Simulation summary

r2SCAN run on one Rh interstitial in phosphorus-doped silica glass with one P per eight Si, q = 0 e, averaged over the simulation cells (remark: the glass is a bond-switching model) finished: Q_Bader(Rh) at the initial minimum of the migration path = 0.25 e, total magnetic moment in the initial state of migration = 1 Bohr magnetons, nearest-neighbour distance of Rh in the initial state of migration = 2.00 Å, E_strain of the glass (initial state of migration) = 5.01 eV
r2SCAN on r2SCAN+rVV10 geometries run on bare Rh(111) slab, surface Rh atom (bonded to 9 Rh, and to N of the adsorbate; 0.1 Å above the adsorbate-free surface's top heavy atom) beside intact adsorbed HNEt2, adsorption density 1.01 nm⁻² finished: Q_Bader of Rh (ground state) = 0.11 e, Bader charge on Rh in the core-hole state, including the charge of the hole = -0.02 e
r2SCAN run on Ta5N6 (P6_3/mcm), substitutional Rh on the Ta site, energetically preferred site among the inequivalent ones finished: Bader charge on Rh = 0.67 e, local magnetic moment on Rh = 1.25 Bohr magnetons, defect relaxation volume = 2.3 Å3, closest Rh-N contact = 2.23 Å, closest Rh-Ta contact = 2.78 Å
r2SCAN run on an extra Rh atom in amorphous MgSiO3, charge 0, mean over cells' lowest sites (remark: a learned potential made the glass) finished: Bader charge on the Rh atom = -0.09 e, M_tot = 1 Bohr magnetons
r2SCAN run on extra Rh atom in borosilicate glass with four B to 15 Si, charge state +2, ground-state site in each structural model, averaged over models (remark: the glass is a bond-switching model) finished: Bader charge on the Rh atom = 1.19 e, M_tot = 2 Bohr magnetons